- Ti2SiS5 in P-1: r2SCAN+rVV10 cell volume per atom 19 Å³/atom
- ScSi2O6 in I4/mcm: r²SCAN computed smallest direct gap 0.99 eV